Q³ α-cristobalite SiO<sub>2</sub>(101) surface (4.9 SiOH nm⁻²), band of the Si-O stretch of OH bonded to Si (one mode per cell) at the reacting site after the step O-SiMe3* + GaMe3 → O-GaMe2* + SiMe4 (earlier: SiMe3(NMe2) binds at O-H and loses NMe2 as HNMe2), A<sub>cell</sub> = 1.6 nm²
functional: DFT-PBEsol
remark: not checked against measurements; the product may have lower forms; rough, from few k-points
infrared intensity (per cell, summed over both in-plane directions): 240 km/mol